Calculated properties

With r²SCAN+rVV10, we obtain for a single Zn adatom at a close-packed step of Ir(100) a distance to the nearest Ir atom (at the step's foot) of 2.58 Å, a Bader charge (at the step's foot) of 0.51 e and a magnitude of its Hirshfeld spin moment (at the step's foot) of 0.00 μB.